BiFeO4(110) surface (I4_1md), thickness t = 7.3 Å; PBEsol; work function φ: 5.83 eV
AgCaGe2, (010) surface slab, film thickness ~8 Å, plane indexed on the ordered lattice, Cd replacing the outermost Ag atoms; r²SCAN (remark: doubtful: the k-mesh, or the interpolation on it, may be too coarse); work function φ: 4.00 eV
ScSrP (P4/nmm), Cl_P center, 1 out of 8; PET-OMat-S (machine-learned potential); substitution energy E_sub: 0.41 eV
Na3H2I(100) surface (Immm), thickness t = 8.6 Å; HSE06; calculated Eg: 4.50 eV
beta-TeI (C2/m), neutral Te vacancy (5-fold site), 24-atom cell, I-rich; rVV10; energy of formation: 0.42 eV
GaIn3TeSe3 (Pm), 2D slab, thickness of 2 layers; rev-vdW-DF2 (remark: doubtful); E_vac − E_VBM: 5.37 eV
Au6Zn8Ga (R-3), (10-11) surface, 11.9 Å film; PBEsol (remark: doubtful: the cells may differ in a second way, such as a distortion that only some of them made, so their differences needn't come from the stated change); density of states within about 0.2 eV of the Fermi energy: 0.287 states/eV per atom
BiSBr (P21/m), sheet, 5 layers; r2SCAN+D3(BJ); CBM effective mass: 0.28 m_e
GaCuHf4C2 (P-6m2), Ga_Hf^× center (site 2 of 2), 32-atom host supercell; HSE06; density of states within about 0.4 eV of the Fermi energy: 0.357 states/eV per atom
HgPb2S3 (C2/m); PET-OMAD-S (machine-learned potential); modulus of rigidity (Hill average): 17.47 GPa; VRH Young's modulus: 46.34 GPa; Voigt-Reuss-Hill Poisson ratio ν_VRH: 0.326; aggregate compressional wave velocity VP: 2.896 km/s; polycrystalline shear wave velocity: 1.471 km/s; θD from elastic constants: 169.3 K
CdHg3Te4 (Pc); Stillinger-Weber (force field); modulus of rigidity (Hill average): 15.70 GPa; VRH Young's modulus: 41.92 GPa; highest Gamma-point phonon wavenumber of the calculated cell: 191.8 cm^-1; Voigt-Reuss-Hill Poisson ratio ν_VRH: 0.335; aggregate compressional wave velocity VP: 2.900 km/s; polycrystalline shear wave velocity: 1.444 km/s
CaIrIn2 (Cmcm); GAM (remark: doubtful: it includes the strain energy of another functional's geometry); formation energy: -0.11 eV/atom
AlZnNi4Hf2(10-10) surface (P-3m1), thickness t = 7.0 Å; r2SCAN+rVV10; work function φ: 3.97 eV
chalcopyrite ZnGeN2, Vac_N^× center, 32-atom cell, chemical potentials of the pure elements; r²SCAN (remark: doubtful: it includes the strain energy of another functional's geometry); energy of formation: 3.19 eV
Zn2PdBa(001) surface (Cmcm), thickness t = 15.1 Å; r2SCAN+SOC; density of states within about 0.2 eV of the Fermi energy: 0.495 states/eV per atom
MoWSSe3 (P-6m2), Cr_Mo center, 1 out of 6; HSE06; calculated widest DOS gap near the Fermi level EF: 1.059 eV; calculated E_LUMO − E_HOMO: 1.059 eV
AgPtO2 (P2/m); r²SCAN; volume: 13.6 Å³ per atom
Al6Ir5 (C2/m), Cd_Al center (12-fold site), 1 out of 18; r²SCAN; substitution energy E_sub: 2.22 eV
Sn4Ge11Si (P3m1); r2SCAN+SOC; density of states within about 0.4 eV of the Fermi energy: 0.131 states/eV per atom
Au3TiMg2(110) surface (P4/mmm), thickness t = 4.5 Å; vdW-DF-C09; density of states within about 0.2 eV of the Fermi energy: 0.800 states/eV per atom; spin polarisation of the electronic states near the Fermi level: 14.75 %; highest spin magnetic moment among all atomic sites: 1.135 μ_B
V2GaC (P63/mmc), Si substituting for Ga, 1 in 8; GAM; density of states within about 0.4 eV of the Fermi energy: 0.556 states/eV per atom
Ti2TaGe6 (C222); PBEsol; θD from elastic constants: 475.5 K
Hf4Sb2AsP (P-3m1), As_Sb^× center, 32-atom cell, chemical potentials of the pure elements; PBEsol; energy of formation: -0.66 eV
Cr2Y2C3(010) surface (C2/m), thickness t = 6.7 Å; rMS-RPBEl; work function φ: 3.26 eV
CaC4O4 (I41/amd), (110) surface, 4.9 Å film; PBEsol; calculated smallest direct gap: 3.515 eV
D019 MoCo3 (P63/mmc), Zn substituting for Co, 1 in 18; SevenNet-l3i5 (machine-learned potential); substitution energy E_sub: 0.41 eV
K2TiF5 (Immm); r²SCAN; volume: 16.9 Å³ per atom
SnMnSb2O8 (Cmmm); r²SCAN (remark: not the ground state); volume: 11.9 Å³ per atom
TiZr2HfO8 (C2/m), F_O center (next to 1 Hf and 2 Zr), 1 out of 24; r²SCAN (remark: doubtful); net spin magnetisation per cell: 1 μ_B; highest spin magnetic moment among all atomic sites: 0.697 μ_B
Mn2FePt3Ni6 (P4/mmm), Ge substituting for Ni (next to 4 Mn, 4 Ni and 4 Pt), 1 in 24; SOGGA; density of states within about 0.4 eV of the Fermi energy: 0.860 states/eV per atom; spin polarisation of the electronic states near the Fermi level: -9.13 %; highest spin magnetic moment among all atomic sites: 3.401 μ_B
VOCl (Pmmn), sheet, 1 layer; LDA+U; calculated Eg: 1.74 eV; vs experiment: bulk VOCl (Pmmn): band gap = 2.1 eV
Cd5MgSe2Te4 (P3m1), As_Te center (site 3 of 4), 1 out of 12; PBEsol; calculated widest DOS gap near the Fermi level EF: 0.327 eV; calculated E_LUMO − E_HOMO: 0.000 eV